DFT results

Calculations on the reaction Ru(C6H6)(tmm)* + O* → Ru(CH2C(CH)CH2)(C6H6)* + OH* on Ru(0001) precovered with 10.1 O per nm² (1.59 nm² cell, tmm: trimethylenemethane) with rev-vdW-DF2 (remark: this method missed its lab check on clean surfaces' barriers; the clean surface's cell may differ in width) yield a change in transition-state energy from the clean surface, with both energies relative to the gas of 1.03 eV.

With optB88-vdW//rev-vdW-DF2, we obtain for H loss from adsorbed NH<sub>3</sub> to give NH<sub>2</sub>* and H* on Ir(111) after preadsorption of 1.9 C5H5 per nm² (supercell area of 1.61 nm²) (remark: the same calculation in rev-vdW-DF2 missed its lab check on clean surfaces' barriers; the layer has a lower arrangement that the search missed; the clean surface's cell may differ in width) a change in transition-state energy from the clean surface, with both energies relative to the gas of 0.16 eV.

With rev-vdW-DF2, we obtain for the reaction HI* → H* + I* on Mo(110) precovered with 1.1 PhMe per nm² (supercell area of 1.75 nm²) (remark: this method missed its lab check on clean surfaces' barriers; the clean surface was searched harder than the layer; the clean surface's cell may differ in width; the clean surface's value is doubtful) a change in transition-state energy from the clean surface, with both energies relative to the gas of 0.08 eV.

With r2SCAN+rVV10//rev-vdW-DF2, we obtain for the reaction Rh(EtCp)(chd)* + O* → Rh(chd)* + cyclo[C(CH2CH3)(O)CHCHCHCH]* on Rh(211) precovered with 7.9 O per nm² (1.78 nm² cell, chd: 1,3-cyclohexadiene) (remark: the same calculation in rev-vdW-DF2 missed its lab check on clean surfaces' barriers; the surface itself rearranges; the layer rearranges into a higher form than its reference, and a lower one may exist; DFT didn't follow the whole path; the slab's lower magnetic state isn't used; the clean surface's cell may differ in width; the clean surface's value is doubtful; it binds differently on the clean surface) a change in transition-state energy from the clean surface, with both energies relative to the gas of 2.09 eV.